First-principles data

Crystal; Case; Theory; Remark; Workfunction [eV]
Ge2MnS4; sheet; DFT (LDA); doubtful; 5.82
HfTaSe4; sheet, +2% uniaxial strain in its plane, at right angles to a shortest lattice vector; DFT-PBEsol; -; 4.93
carbon; isolated sheet; DFT-PBE; doubtful; 4.51
SbNbSe₄; isolated sheet; DFT-PBE; -; 5.28
HfSnS2Se2; sheet, +6% biaxial strain in its plane; DFT-PBE; doubtful; 6.26
rhenium ditelluride; isolated sheet; DFT-PBE; -; 3.88
H2MnO2; sheet; DFT-PBEsol; -; 1.71
HfTiSe₄; isolated sheet, +4% uniaxial strain along a shortest lattice vector; revPBE; -; 5.20